Simulation summary

| compound | system | method | remark | C 1s binding energy shift with respect to C bound to 3 H and one N in gas-phase TDMASn [eV] |
|---|---|---|---|---|
| (101) surface of α-cristobalite SiO2 with Si-CH3 groups at a coverage of 4.9 nm⁻² | C atom (in C4H12N2Sn, which has no bond to the surface; bonded to 3 H and N; one of 4 alike) of reacted Sn(NMe2)4 (split into C7H21N3Sn (with CH3 from the slab, with no bond to the surface) and C2H6N (on Si)), 0.61 nm⁻² coverage | PBEsol ΔSCF on r2SCAN+rVV10 geometries | not checked against measurements; other products may be lower | -0.94 |